tetragonal InCa<sub>2</sub>SrO (space group P4/mmm)
functional: r2SCAN+rVV10
states at the Fermi level: 0.50 per eV per atom

tetragonal Bi<sub>4</sub>Ba<sub>6</sub>O (space group P4/mnc)
functional: r2SCAN+rVV10
electrons per atom (filled shells, O 2p): 5.3
band centre from the valence band top (filled shells, O 2p): -3.31 eV

Fe2CoAl (space group P4mm)
functional: DFT (r2SCAN)
absorption of a small sphere in water (400 to 700 nm): 12 μm²/μm³
absorption of a small sphere in water (700 to 1350 nm): 4.0 μm²/μm³

orthorhombic Sc<sub>3</sub>NS<sub>2</sub> (space group Immm)
functional: DFT (r2SCAN)
formation energy: -2.0 eV/atom

monoclinic NbCo<sub>2</sub>Te<sub>3</sub> (space group P2<sub>1</sub>/m)
functional: r2SCAN+rVV10
electrons per atom (filled shells, Co 3d): 7.9
band centre from the Fermi level (filled shells, Co 3d): -2.24 eV
electrons per atom (filled shells, Nb 4d): 4.4
band centre from the Fermi level (filled shells, Nb 4d): -2.81 eV
electrons per atom (filled shells, Te 5s): 1.8
band centre from the Fermi level (filled shells, Te 5s): -11.77 eV

hexagonal InCa<sub>3</sub>Na<sub>3</sub>P<sub>4</sub> (space group P6<sub>3</sub>mc)
functional: DFT (r2SCAN)
mean Bader charge (Na): 0.81 e
mean Bader charge (Ca): 1.43 e
mean Bader charge (In): 0.66 e
mean Bader charge (P): -1.85 e

triclinic PtNi<sub>2</sub>Se<sub>4</sub> (space group P-1)
functional: DFT (r2SCAN)
elastic constant (C45): 2.1 GPa
elastic constant (C46): 2.1 GPa
elastic constant (C56): -3.7 GPa

Ba6Si2O (space group P21/c)
functional: DFT (r2SCAN)
field gradient Vzz (Si): 1.12 ×10²¹ V/m²
field gradient's asymmetry (Si): 0.68
field gradient Vzz (O): 1.17 ×10²¹ V/m²
field gradient's asymmetry (O): 0.34
quadrupole coupling size (O): 0.724 MHz
highest NQR line (O): 0.213 MHz